{"formula": "Ba1 N2 Sr1 Zn1", "sg": "I4mm, No. 107", "xc": "r2SCAN", "band gap pressure coefficient [meV/GPa]": -30.2, "calculated hydrostatic deformation potential of the gap (dE_g/dlnV) [eV]": 1.89, "bulk modulus (K) [GPa]": 62.4}
{"formula": "Au1 C1 Ti3", "sg": "Cmcm, No. 63", "xc": "r2SCAN", "elastic constant C11 [GPa]": 308, "elastic constant C12 [GPa]": 120, "elastic constant C13 [GPa]": 97.0, "elastic constant C22 [GPa]": 225, "elastic constant C23 [GPa]": 117, "elastic constant C33 [GPa]": 332}
{"formula": "Co8 Ga1 Mn4 Si3", "sg": "R-3m, No. 166", "xc": "r2SCAN", "ρλ product along the least favorable axis [×10⁻¹⁶ Ω m²]": 19.8, "current spin polarization [%]": 97}
{"formula": "Ta4ZnSi", "sg": "I422", "xc": "r2SCAN", "EFG V_zz (Ta) [×10²¹ V/m²]": -11.4, "EFG asymmetry parameter η at the Ta site": 0.54, "unsigned quadrupole coupling constant (QCC) of Ta [MHz]": 876, "highest-frequency Ta NQR line [MHz]": 182, "EFG V_zz (Zn) [×10²¹ V/m²]": 5.77, "EFG asymmetry parameter η at the Zn site": 0.00}